We ran HSE on Al on Hf's site next to N on O's site in monoclinic HfO2 (space group P21/c) (charge -1, spin 1/2, on the O site with 3 Hf at a mean 2.08 Å, about C1 symmetry, nucleus: Hf with 6 O at 2.04 to 2.27 Å and 1 N at 2.20 Å, 2.2 Å from the atom with the most spin) (remark: this charge is never the stable one; the isotropic part lacks core polarization) and found that its ¹⁷⁷Hf A-tensor eigenvalue of smallest magnitude is -22.8 MHz, its principal component of A(¹⁷⁷Hf) with the second-largest magnitude is -23.6 MHz and its hafnium-177 hyperfine interaction tensor eigenvalue farthest from zero is -25.4 MHz.